At the r²SCAN level, a La substitutional on Ba (La_Ba) in rhombohedral Ba3 Cr2 S6 (space group R-3c) (on 1 of 12 sublattice sites) (remark: not the ground state) shows an a-axis length of 11.83 Å, a unit-cell edge length c of 13.00 Å, a mean distance between the dopant and its 8 nearest neighbours of 3.058 Å and a per-atom volume change ΔV/V_0 of -0.314 %. At the r²SCAN level, a monoclinic Au1 Cr1 Pd3(110) slab (space group C2/c) (d_slab = 8.6 Å) (remark: not the ground state) shows a mean nearest-neighbour distance of 2.667 Å, a geometric slab thickness excluding atomic radii of 7.683 Å and a shortest interatomic distance of 2.501 Å.